{"compound": "gaseous C2F4", "system": "name: tetrafluoroethylene", "method": "B2GP-PLYP-D3(BJ)//ωB97X-D3(BJ)", "remark": "the ion is at best metastable", "adiabatic electron affinity EA_ad [eV]": -0.05}
{"compound": "gaseous ZnMe(hmds)", "system": "name: (bis(trimethylsilyl)amido)(methyl)zinc", "method": "B2GP-PLYP-D3(BJ)//ωB97X-D3(BJ)", "remark": "not checked against measurements; the ion is at best metastable", "adiabatic electron affinity EA_ad [eV]": -0.16, "anion VDE [eV]": 0.99}
{"compound": "gaseous SiMe2(CH2Ph)", "system": "name: (benzyl)dimethylsilicon", "method": "ωB97M-V//ωB97X-D3(BJ)", "remark": "not checked against measurements", "adiabatic electron affinity EA_ad [eV]": 1.20}
{"compound": "gaseous SiH2ClI", "system": "name: chloroiodosilane", "method": "PBE0-D3(BJ)//ωB97X-D3(BJ)", "remark": "not checked against measurements", "adiabatic electron affinity EA_ad [eV]": 0.89, "anion VDE [eV]": 2.57}
{"compound": "gaseous Pd(NH2)", "system": "name: amidopalladium", "method": "ωB97M-V//ωB97X-D3(BJ)", "remark": "not checked against measurements", "adiabatic electron affinity EA_ad [eV]": 1.01}
{"compound": "gaseous CH3CCl(CH2)CH3", "method": "ωB97M-V//ωB97X-D3(BJ)", "remark": "not checked against measurements", "adiabatic electron affinity for forming the anion as weakly bound fragments [eV]": 3.09}
{"compound": "gaseous CrS2", "system": "name: chromium disulfide", "method": "B2GP-PLYP-D3(BJ)//ωB97X-D3(BJ)", "remark": "not checked against measurements; the double hybrid and the other functionals disagree; an electronic state is unsure", "adiabatic electron affinity EA_ad [eV]": 4.05}
{"compound": "gaseous Si(CH2tBu)Cl3", "system": "name: trichloro(neopentyl)silane", "method": "B2GP-PLYP-D3(BJ)//ωB97X-D3(BJ)", "adiabatic electron affinity EA_ad [eV]": 0.26}
{"compound": "gaseous acac", "system": "name: the neutral radical of the acetylacetonato ligand", "method": "r²SCAN-D4//ωB97X-D3(BJ)", "remark": "this method's mean absolute error is over its lab check's limit", "adiabatic electron affinity EA_ad [eV]": 2.71}
{"compound": "gaseous NEt", "system": "name: ethylnitrene", "method": "B2GP-PLYP-D3(BJ)//ωB97X-D3(BJ)", "adiabatic electron affinity EA_ad [eV]": 0.20}
{"compound": "gaseous TaHCl2", "system": "name: dichlorohydridotantalum", "method": "PBE0-D3(BJ)//ωB97X-D3(BJ)", "remark": "not checked against measurements; a ground state's spin is unsure", "adiabatic electron affinity EA_ad [eV]": 1.14, "anion VDE [eV]": 1.55}
{"compound": "gaseous SnH3(NH2)", "system": "name: amidotrihydridotin", "method": "CCSD(T)//ωB97X-D3(BJ)", "remark": "not checked against measurements; the ion is at best metastable", "adiabatic electron affinity EA_ad [eV]": -0.33, "anion VDE [eV]": 0.86}